First-principles data

With r2SCAN, we obtain for La₂Zr₃Zn₂ [R3m, no. 160] a cell volume per atom of 24.8 Å³/atom.